Calculated properties

## manganese scandium selenide MnSc2Se4 (No. 12)
r2SCAN shifted to the HSE06 gap results
long-wavelength refractive index: 2.83
high-frequency dielectric constant ε_∞: 8.04
RI at 589 nm: 3.35
long-wavelength Δn: 0.070
optical anisotropy Δn (589 nm): 0.280
E_onset (direct absorption, α = 1/μm): 2.01 eV

## potassium zinc platinum oxide K2ZnPt2O6 (No. 12)
r2SCAN shifted to the HSE06 gap results
long-wavelength refractive index: 2.13
high-frequency dielectric constant ε_∞: 4.52
RI at 589 nm: 2.20
long-wavelength Δn: 0.279
optical anisotropy Δn (589 nm): 0.323
Abbe number (ν_d): 20

## alpha-mercurous molybdate
r2SCAN+rVV10 shifted to the HSE06 gap results
long-wavelength refractive index: 2.52
high-frequency dielectric constant ε_∞: 6.37
RI at 589 nm: 2.75
long-wavelength Δn: 0.431
optical anisotropy Δn (589 nm): 0.604
E_onset (direct absorption, α = 1/μm): 2.58 eV

## cesium scandium oxide Cs5ScO4 (No. 59)
r2SCAN+rVV10 shifted to the HSE06 gap results
long-wavelength refractive index: 1.83
high-frequency dielectric constant ε_∞: 3.34
RI at 589 nm: 1.87
long-wavelength Δn: 0.029
optical anisotropy Δn (589 nm): 0.037
Abbe number (ν_d): 26

## CaTeO3 (Pca21)
r2SCAN+rVV10 shifted to the HSE06 gap results
long-wavelength refractive index: 1.86
high-frequency dielectric constant ε_∞: 3.46
RI at 589 nm: 1.90
long-wavelength Δn: 0.079
optical anisotropy Δn (589 nm): 0.085
Abbe number (ν_d): 32

## chromium tantalum fluoride CrTa2F12 (No. 2)
r2SCAN+U+rVV10 shifted to the HSE06 gap results
long-wavelength refractive index: 1.56
high-frequency dielectric constant ε_∞: 2.42
RI at 589 nm: 1.57
long-wavelength Δn: 0.022
optical anisotropy Δn (589 nm): 0.023
Abbe number (ν_d): 46

## C12H12Cl2N2Pt (No. 15)
r2SCAN+rVV10 shifted to the HSE06 gap results
long-wavelength refractive index: 1.95
high-frequency dielectric constant ε_∞: 3.82
RI at 589 nm: 2.05
long-wavelength Δn: 0.534
optical anisotropy Δn (589 nm): 0.654
Abbe number (ν_d): 11

## BaSeS3 (Pnma)
r2SCAN+rVV10 shifted to the HSE06 gap results
long-wavelength refractive index: 2.48
high-frequency dielectric constant ε_∞: 6.13
RI at 589 nm: 2.69
long-wavelength Δn: 0.321
optical anisotropy Δn (589 nm): 0.426
E_onset (direct absorption, α = 1/μm): 2.59 eV

## WCsH2Cl8 (No. 2)
r2SCAN+U+rVV10 shifted to the HSE06 gap results
long-wavelength refractive index: 1.97
high-frequency dielectric constant ε_∞: 3.89
RI at 589 nm: 2.18
long-wavelength Δn: 0.117
optical anisotropy Δn (589 nm): 0.150
E_onset (direct absorption, α = 1/μm): 2.38 eV

## manganese tin sulfide MnSn3S6 (No. 11)
r2SCAN shifted to the HSE06 gap results
long-wavelength refractive index: 3.07
high-frequency dielectric constant ε_∞: 9.41
RI at 589 nm: 3.25
long-wavelength Δn: 0.091
optical anisotropy Δn (589 nm): 0.558
E_onset (direct absorption, α = 1/μm): 1.33 eV

## strontium titanium vanadium oxide Sr3Ti2VO9 (No. 12)
r2SCAN+U shifted to the HSE06 gap results
long-wavelength refractive index: 2.23
high-frequency dielectric constant ε_∞: 4.96
RI at 589 nm: 2.32
long-wavelength Δn: 0.036
optical anisotropy Δn (589 nm): 0.038
E_onset (direct absorption, α = 1/μm): 3.60 eV

## cesium thallium lead chloride CsTlPb2Cl6 (No. 38)
r2SCAN+rVV10 shifted to the HSE06 gap results
long-wavelength refractive index: 1.96
high-frequency dielectric constant ε_∞: 3.86
RI at 589 nm: 2.04
long-wavelength Δn: 0.040
optical anisotropy Δn (589 nm): 0.055
Abbe number (ν_d): 15

## CaCrO4 (calcium chromate) (No. 63)
r2SCAN shifted to the HSE06 gap results
long-wavelength refractive index: 2.05
high-frequency dielectric constant ε_∞: 4.20
RI at 589 nm: 2.13
long-wavelength Δn: 0.093
optical anisotropy Δn (589 nm): 0.105
Abbe number (ν_d): 17

## LiCr2VO6 (R3)
r2SCAN+U shifted to the HSE06 gap results
long-wavelength refractive index: 2.45
high-frequency dielectric constant ε_∞: 5.98
RI at 589 nm: 2.68
long-wavelength Δn: 0.113
optical anisotropy Δn (589 nm): 0.141
E_onset (direct absorption, α = 1/μm): 2.58 eV

## Zn7S2O18H10 (No. 2)
r2SCAN shifted to the HSE06 gap results
long-wavelength refractive index: 1.65
high-frequency dielectric constant ε_∞: 2.72
RI at 589 nm: 1.66
long-wavelength Δn: 0.007
optical anisotropy Δn (589 nm): 0.007
Abbe number (ν_d): 66

## Na4PuO4(OH)3·2H2O (P-1)
r2SCAN shifted to the HSE06 gap results
long-wavelength refractive index: 1.69
high-frequency dielectric constant ε_∞: 2.85
RI at 589 nm: 1.73
long-wavelength Δn: 0.172
optical anisotropy Δn (589 nm): 0.192
Abbe number (ν_d): 22